Computed values

crystal & symmetry & case & functional & remark & ΔE$_{sub}$ [eV] \\
\hline
GaPO2S2 & P1 & I substituting for S (site 1 of 2), 1 in 12 & PET-OMat-S (machine-learned potential) & - & 1.12 \\
tetragonal Ba1 Nb7 O9 & P4/mmm, #123 & Ga incorporated on the Nb sublattice (Ga$_\text{Nb}$) (site 3 of 3), 1 in 14 & r2SCAN meta-GGA & - & 2.39 \\
tetragonal B1 Cu1 S2 & I$\bar{4}$2d, #122 & Hg incorporated on the B sublattice (Hg$_\text{B}$), 1 in 10 & DFT-LDA & doubtful: it includes the strain energy of another functional's geometry & 2.19 \\
monoclinic As2 Bi1 Sb1 & Pm, #6 & Si incorporated on the As sublattice (Si$_\text{As}$) (next to 2 Bi and 4 Sb), 1 in 16 & PET-OMAD-S (machine-learned potential) & - & 0.62 \\
trigonal Bi2 Pb2 Po2 S3 & P$\bar{3}$m1, #164 & Se incorporated on the Po sublattice (Se$_\text{Po}$), 1 in 8 & optB86b-vdW & doubtful: it includes the strain energy of another functional's geometry & -0.43 \\
B1 S2 & No. 14 & substitutional Zn impurity at the B site (site 2 of 2), 1/8 substitution & rVV10 & - & 1.13 \\
trigonal niobium monosulfide & P$\bar{3}$m1, #164 & Sn incorporated on the Nb sublattice (Sn$_\text{Nb}$), 1 in 18 & PET-OMat-S (machine-learned potential) & - & 2.78 \\
Pt2CuZn & P4/mmm & Li substituting for Cu, 1 in 8 & DFT (PBEsol) & - & -0.77 \\
Ni3AgIn2 & P-6m2 & Zn substituting for In (6-fold site), 1 in 12 & HSE06 hybrid DFT & - & 0.69 \\
hexagonal Ca1 Ga3 Pd2 & P6/mmm, #191 & Ta incorporated on the Ca sublattice (Ta$_\text{Ca}$), 1 in 6 & r2SCAN+SOC & doubtful: it includes the strain energy of another functional's geometry & 2.87 \\
orthorhombic Ca1 O8 Te1 Zr2 & Cmmm, #65 & S incorporated on the O sublattice (S$_\text{O}$) (next to 1 Ca, 1 Te and 1 Zr), 1 in 16 & HSE06 hybrid DFT & - & 3.80 \\
tetragonal iron digermanide & I4/mcm, #140 & As incorporated on the Ge sublattice (As$_\text{Ge}$), 1 in 16 & DFT-LDA & doubtful: it includes the strain energy of another functional's geometry & 0.10 \\
W3ReS7Se & P3m1 & Te substituting for S (site 7 of 7), 1 in 21 & r2SCAN+D3(BJ) & - & 1.61 \\
rhombohedral F3 O3 Te1 Tl3 & R3, #146 & Zn incorporated on the Tl sublattice (Zn$_\text{Tl}$) (next to 3 F and 3 O), 1 in 9 & DFT (PBEsol) & - & -0.02 \\
cubic Ni1 Pd1 Sb1 & F$\bar{4}$3m, #216 & Pb incorporated on the Sb sublattice (Pb$_\text{Sb}$), 1 in 8 & BEEF-vdW & - & 0.79 \\
A15 trimolybdenum silicide & - & W incorporated on the Si sublattice (W$_\text{Si}$), 1 in 8 & r2SCAN meta-GGA & - & 2.43 \\
hexagonal Pd6 Sb4 Sr1 & P$\bar{6}$m2, #187 & K incorporated on the Sr sublattice (K$_\text{Sr}$), 1 in 6 & r2SCAN meta-GGA & doubtful: it includes the strain energy of another functional's geometry & 1.54 \\
tetragonal hafnium disulphide & I4$_{1}$/amd, #141 & P incorporated on the S sublattice (P$_\text{S}$), 1 in 16 & PET-OMat-S (machine-learned potential) & - & 2.52 \\
tetragonal As1 Cu2 O4 & I4$_{1}$/amd, #141 & Si incorporated on the As sublattice (Si$_\text{As}$), 1 in 4 & r2SCAN meta-GGA & - & -4.83 \\
tetragonal Al1 Ru4 Ta3 & P4/mmm, #123 & Ge incorporated on the Al sublattice (Ge$_\text{Al}$), 1 in 4 & r2SCAN+SOC & doubtful: it includes the strain energy of another functional's geometry & 1.43 \\
rhombohedral Bi1 In1 Te2 & R3m, #160 & Cd incorporated on the In sublattice (Cd$_\text{In}$), 1 in 7 & HSE06 hybrid DFT & - & 0.57 \\
wurtzite-stannite Ag$_{2}$HgSnSe$_{4}$ & - & In incorporated on the Ag sublattice (In$_\text{Ag}$), 1 in 8 & r2SCAN meta-GGA & doubtful & -0.03 \\
LaIr2B2N & I4/mmm & Rh substituting for Ir, 1 in 10 & DFT (PBEsol) & - & -0.09 \\
tetragonal ordered YTe$_{0.5}$Se$_{0.5}$ & P4mm, #99 & I incorporated on the Te sublattice (I$_\text{Te}$), 1 in 8 & r2SCAN-L & doubtful: it includes the strain energy of another functional's geometry & 1.13 \\